hexagonal YCoGe (P6₃/mmc) was studied in PBEsol, where its mean atomic volume equals 17.4 Å3/atom. ScMn2Ga4 (I4/mmm) was studied in MS-B86bl, where its N(E) within ~0.2 eV of E_F equals 0.585 states/eV per atom, its spin polarisation of the electronic states near the Fermi level equals -15.05 % and its largest atomic spin magnetic moment equals 2.885 μ_B. Within PET-MAD-S 1.6+D3(BJ) (machine-learned potential), C7H3F2P (P21/m) is found to have a shear modulus (VRH average) of 3.93 GPa, an isotropic Young's modulus in the Voigt–Reuss–Hill (VRH) scheme of 10.06 GPa and a ν_H of 0.282. Within PBEsol, rhombohedral Ga₇N₂P₂Sb₃ (R3m) is found to have a formation energy of 0.01 eV/atom. Within LDA, Sn2S3Se (P-1) is found to have a computed band gap of 0.83 eV. Within HSE06, trigonal AlB₂N₂P (P3m1) (remark: doubtful: it includes the strain energy of another functional's geometry) is found to have a formation energy of -0.66 eV/atom. rhombohedral MgGeO₃ (R3) (R3 order with 88% unlike pairs) was studied in rigid-ion Morse (force field), where its shear modulus (VRH average) equals 106.8 GPa, its isotropic Young's modulus in the Voigt–Reuss–Hill (VRH) scheme equals 275.1 GPa, its highest zone-center phonon frequency of the computed cell equals 881.5 1/cm, its configurational energy relative to the ordered R-3 structure containing 25% unlike pairs equals 23.91 meV/atom, its ν_H equals 0.288 and its longitudinal sound velocity v_l (polycrystalline) equals 8.496 km s⁻¹. Experiment gives MgGeO3 (ilmenite structure, R-3) a longitudinal speed of sound of 7.97 km/s (polycrystal). Within WC, rhombohedral PdCu₂Li₂ (R-3m) is found to have a N(E) within ~0.2 eV of E_F of 0.263 states/eV per atom. Sc2TaNbO8 (Pnc2) was studied in MACE-MPA-0 (machine-learned potential), where its lowest zone-center optical phonon frequency (negative if imaginary) equals 72.26 1/cm. monoclinic RbKCuP (P2₁/m) was studied in HSE06, where its formation energy equals -0.36 eV/atom. orthorhombic HfZr₂Ni₄Ge₄ (Immm) (-0.5% uniaxial strain along [100]) was studied in HSE06, where its computed band gap equals 0.00 eV. Within vdW-DF-cx, α-Fe₂O₃ (R-3c) is found to have a net spin moment of 1.45 μB per atom. In experiments on Fe2O3 (R-3c), the saturation moment per atom is 0.002 μB (α (hematite), in a saturating field, along perpendicular to [111], weak ferromagnetic moment of canted antiferromagnet). rhombohedral Sr₂TeBr₂ (R-3m) was studied in rev-vdW-DF2, where its directional harmonic mean hole mass ⟨1/m_h*⟩⁻¹ equals 0.685 m_0, its shear modulus (VRH average) equals 9.77 GPa, its isotropic Young's modulus in the Voigt–Reuss–Hill (VRH) scheme equals 24.82 GPa, its elastic stiffness coefficient c11 equals 43.43 GPa and its elastic stiffness coefficient c12 equals 12.32 GPa. Within SOGGA, trigonal ordered Cs₀.₅Rb₀.₅MgSb₀.₅P₀.₅ (P-3m1) is found to have a directional harmonic mean hole mass ⟨1/m_h*⟩⁻¹ of 0.275 m_0. hexagonal NaLuTe₂ (P6₃/mmc) was studied in PBEsol, where its formation energy equals -1.22 eV/atom. ScTiCu4Ga2 (P4/mmm) was studied in r2SCAN, where its net spin moment equals 0.13 μB per atom.